Computed values

r²SCAN run on amorphous InGaZnO4 (cooled at 3 K/ps), O atom (bonded to 2 In and 1 Zn; to 3 In and 1 Zn without the defect; 3.78 Å from the defect) at an O vacancy holding two H (charge +2; as one H on metal and a hydroxyl; the missing O was bonded to 2 In, 1 Ga and 1 Zn; nearest metals Ga at 1.9 Å, Zn at 2.1 Å, In at 2.3 Å, In at 2.5 Å and Zn at 3.3 Å) (remark: such values missed their lab check; a learned potential made the glass) finished: ¹⁷O QCC (C_Q) = 5.04 MHz, asymmetry parameter η of the electric field gradient tensor = 0.28